Simulation summary

At the SevenNet-l3i5 (machine-learned potential) level, RbReF6 (R-3m) shows a lowest optical phonon frequency at Γ (imaginary shown as negative) of -32.53 cm^-1.

At the HSE06 level, Rh4CoCaP2 (Immm, no. 71) (with the lattice vectors of SrCoRh4P2) shows a calculated electronic band gap of 0.00 eV.

At the MACE-MPA-0 (machine-learned potential) level, Pt4Sr3BaTe4 (C2/m, no. 12) (+1% [010] uniaxial strain, lateral dimensions fixed) shows a strain energy of 0.876 meV atom⁻¹ and a tension-positive uniaxial stress of 0.995 GPa.

At the PBEsol level, Pb5S2SeTe2 (I4mm, no. 107) (2 GPa) shows a V/N of 28.5 Å3/atom.

At the WC level, InAgSeTe (R3m, no. 160) ((0001) in-plane biaxial strain of -1.2%) shows a mean density of states in a window of roughly ±0.2 eV centred on E_F of 0.290 states/eV per atom and a mean carrier speed at the Fermi energy of 3.219 10⁵ m/s.

At the PBEsol level, Rh10WCr (Cm, no. 8) shows a density ρ of 12.99 g/cc, a mean distance to the closest neighbouring atom of 2.631 Å, a cell parameter a of 5.386 Å, a b of 8.597 Å, a lattice parameter c of 7.114 Å and a conventional unit cell angle β of 100.9 degrees.

At the r2SCAN level, W2S2TeSe (Imm2, no. 44) shows a density ρ of 8.327 g/cc, a mean distance to the closest neighbouring atom of 2.487 Å, a cell parameter a of 6.919 Å, a b of 7.243 Å, a lattice parameter c of 10.16 Å and an average distance from the W site to its first coordination shell of 2.594 Å.

At the MACE-MPA-0 (machine-learned potential) level, Cu3FeZr4 (Pmmm, no. 47) shows a lowest optical phonon frequency at Γ (imaginary shown as negative) of -40.47 cm^-1.

According to optB88-vdW, SnNbS4 (P2/m, no. 10) (with the lattice vectors of NbPtS4) has a mean density of states in a window of roughly ±0.2 eV centred on E_F of 0.473 states/eV per atom.

According to B3PW91, SbAsTe3 (C2/m, no. 12) has a calculated electronic band gap of 0.62 eV.

According to PBEsol, Mn2Fe3Al4 (P-3m1) (at 12 GPa) has a mean density of states in a window of roughly ±0.2 eV centred on E_F of 0.840 states/eV per atom, a degree of spin polarisation around E_F of -23.72 % and a maximum atom-resolved spin moment of 1.525 Bohr magnetons.

According to PBEsol, CoRu5 (Amm2) has a mean density of states in a window of roughly ±0.2 eV centred on E_F of 0.932 states/eV per atom, a degree of spin polarisation around E_F of 0.72 % and a maximum atom-resolved spin moment of 0.496 Bohr magnetons.

According to r2SCAN, ZnSc2Sb4 (P-4m2, no. 115) has a density ρ of 6.257 g/cc, a mean distance to the closest neighbouring atom of 2.860 Å, a cell parameter a of 4.177 Å, a lattice parameter c of 9.771 Å and an average of the 10 shortest interatomic distances from the Sc site of 3.151 Å.

According to HSE06, InTi4SiC2 (P-6m2, no. 187) has a bulk modulus B_0 of 161 GPa.

According to HSE06, Ga4AsBi3 (P-43m) has a mean density of states in a window of roughly ±0.2 eV centred on E_F of 0.023 states/eV per atom.

At the optPBE-vdW level, Ga2InSe3 (C2/m, no. 12) (with the lattice vectors of InGa2Te3) shows a calculated electronic band gap of 0.42 eV.